Calculated properties

| Compound | Case | Theory | Remark | Reaction threshold energy from thermochemistry at 0 K [eV] |
|---|---|---|---|---|
| gas-phase dissociative electron attachment e⁻ + SnMe3(acac) → SnMe2(acac) + CH3⁻ | acac: acetylacetonato | PBE0-D3(BJ)//ωB97X-D3(BJ) | not checked against measurements | 2.78 |
| the gas-phase dissociative electron attachment e⁻ + Et2S → CH3CH2S⁻ + C2H5 | parent molecule: diethyl sulfide | r2SCAN-D4//ωB97X-D3(BJ) | not checked against measurements | 0.97 |
| the gas-phase ion-pair formation e⁻ + SbClBr → SbBr⁺ + Cl⁻ + e⁻ | - | r2SCAN-D4//ωB97X-D3(BJ) | not checked against measurements | 7.97 |
| gas-phase ion-pair formation e⁻ + MoOCl(NMe2) → MoO(NMe2)⁺ + Cl⁻ + e⁻ | - | CCSD(T)//ωB97X-D3(BJ) | not checked against measurements; some of this molecule's thresholds have a large triples correction; a ground state's spin is unsure | 8.11 |
| process Al(CF₃)Cl₂(g) + e⁻ → Al(CF₃)Cl⁺(g, rearranged) + Cl(g) + 2e⁻ | - | r2SCAN-D4//ωB97X-D3(BJ) | not checked against measurements | 11.49 |
| gas-phase dissociative electron attachment e⁻ + SeCl(OiPr) → Se(OiPr)⁻ + Cl | - | B2GP-PLYP-D3(BJ)//ωB97X-D3(BJ) | not checked against measurements | 0.79 |
| the gas-phase ion-pair formation e⁻ + GaCl2I → GaCl2⁺ + I⁻ + e⁻ | - | CCSD(T)//ωB97X-D3(BJ) | not checked against measurements | 8.09 |
| gas-phase dissociative electron attachment e⁻ + HfF(NMe2)2 → HfF(NMe2) + NMe2⁻ | - | B2GP-PLYP-D3(BJ)//ωB97X-D3(BJ) | not checked against measurements | 3.41 |
| gas-phase dissociative ionization e⁻ + AsH(vinyl) → AsH⁺ + C2H3 + 2 e⁻ | - | B2GP-PLYP-D3(BJ)//ωB97X-D3(BJ) | not checked against measurements | 12.47 |
| ion-pair process e⁻ + MoBr(CO) → [MoBr]⁻ + [CO]⁺ + e⁻ (gas phase) | - | CCSD(T)//ωB97X-D3(BJ) | not checked against measurements | 14.02 |
| gas-phase dissociative electron attachment e⁻ + Ti(OEt)2 → Ti(OEt)⁻ + OEt | - | PBE0-D3(BJ)//ωB97X-D3(BJ) | not checked against measurements; a structure keeps a stray imaginary mode | 4.13 |
| gas-phase dissociative ionization e⁻ + Si(NH2)(NMe2)2 → Si(NMe2)2⁺ + NH2 + 2 e⁻ | - | ωB97M-V//ωB97X-D3(BJ) | not checked against measurements | 9.95 |
| the gas-phase ion-pair formation e⁻ + RuH2Cl2 → RuH2Cl⁺ (rearranged) + Cl⁻ + e⁻ | - | B2GP-PLYP-D3(BJ)//ωB97X-D3(BJ) | not checked against measurements; a ground state's spin is unsure | 8.43 |
| ionizing collision of an electron with a free SnF₃I molecule producing SnF₂I + F⁺ + 2e | - | CCSD(T)//ωB97X-D3(BJ) | not checked against measurements | 21.97 |
| gas-phase dissociative electron attachment e⁻ + InCl(OMe) → InCl + OCH3⁻ | - | PBE0-D3(BJ)//ωB97X-D3(BJ) | not checked against measurements | -0.42 |
| dissociative electron ionization of gaseous SnH₂(CO) to SnH₂⁺ (as an ion–neutral complex), CO and 2 electrons | - | PBE0-D3(BJ)//ωB97X-D3(BJ) | not checked against measurements | 8.29 |